Computed values

Task: estimate the MS0 result for Ca2Ta2O7 in Fd-3m (-4.5% uniaxial strain along [111], other dimensions held).
Answer: energy difference ΔE with respect to the unstrained lattice 29.01 meV/atom and σ<sub>uniaxial</sub> (tensile > 0) -15.77 GPa

Task: estimate the r²SCAN result for In<sub>2</sub>AlCo<sub>5</sub> in I4/mmm.
Answer: cell volume per atom 13.3 Å3/atom

Task: estimate the r²SCAN result for TaLu<sub>2</sub>KO<sub>6</sub> in C2/m.
Answer: direction-averaged optical dielectric constant 3.791 and polarization-averaged long-wavelength refractive index 1.947

Task: estimate the GGA-PBEsol result for Be2Zn4S5Se in P3m1.
Answer: ΔH<sub>f</sub> -0.84 eV atom⁻¹

Task: estimate the HSE06+D3 result for ordered In<sub>0.5</sub>Ga<sub>0.5</sub>Se in P3m1 (under an applied pressure of 1 GPa).
Answer: cell volume per atom 26.3 Å3/atom

Task: estimate the HSE06 result for layered MoLiO<sub>2</sub> in R-3m (under an applied pressure of 6 GPa) (remark: without LO-TO splitting).
Answer: maximum zone-center phonon frequency (no LO-TO splitting) 700 cm-1

Q: What does HISS give for Pb6SeSTe4 in C2/m?
A: The hole eff. mass (directional harmonic avg.) is 0.124 m_0 and the energy of mixing ΔE<sub>mix</sub> (reference states: Pb<sub>3</sub>SeTe<sub>2</sub> and Pb<sub>3</sub>STe<sub>2</sub>, both in space group P-3m1) is 1.045 meV/atom.

Task: estimate the PET-OMat-S+D3(BJ) (machine-learned potential) result for Cu2Ga2Se3S in C2 (at 3 GPa) (remark: without LO-TO splitting).
Answer: maximum zone-center phonon frequency (no LO-TO splitting) 347 cm-1

Task: estimate the r²SCAN+SOC result for PtZnAg2 in P4mm.
Answer: electronic DOS in a window of about ±0.2 eV centered on the Fermi energy 0.254 states/eV per atom and average Fermi velocity 10.47 10⁵ m/s

Task: estimate the HSE06+D3 result for GaAlSSe<sub>2</sub> in R3m.
Answer: cell volume per atom 22.0 Å3/atom

Q: What does LDA give for Ga2Rb2SiGe in P-6m2 (+2% isotropic strain within the (0001) plane)?
A: The energy difference ΔE with respect to the unstrained lattice is 8.902 meV/atom and the average of the two in-plane principal stresses (tension taken as positive) is 2.398 GPa.

Q: What does GGA-PBEsol give for AgCsF<sub>5</sub> in C2/m?
A: The cell volume per atom is 18.0 Å3/atom.

Task: estimate the MVS result for InMnAgSe3 in P1.
Answer: maximum local spin moment 4.337 μB

Task: estimate the TM result for AlAu<sub>3</sub>Pd<sub>4</sub> in I4/mmm.
Answer: cell volume per atom 15.4 Å3/atom

Q: What does GGA-PBEsol give for ordered Sn<sub>0.5</sub>Ge<sub>0.25</sub>Si<sub>0.25</sub> in Pmm2?
A: The incompressibility is 56 GPa.

Q: What does r²SCAN give for BeHgSn2As4 in I-42m?
A: The lowest Γ-point phonon frequency excluding acoustic modes (imaginary reported as negative) is 46.21 cm-1.